DFT results

amorphous Ga-Zn oxide (Ga:Zn = 1:5), Zn atom (with a share of the trapped electrons; neighbours O at 1.90 and 1.94 Å; nearest metal Ga at 2.42 Å; 1.59 Å from the defect) at an O vacancy (charge 0; the missing O was bonded to 1 Ga and 3 Zn; nearest metals Zn at 1.6 Å, Ga at 1.6 Å, Zn at 2.4 Å, Zn at 2.4 Å and Ga at 3.2 Å); r2SCAN meta-GGA (remark: a learned potential made the glass); increase in s-electron count within the atomic sphere relative to the same atom without the defect: 0.07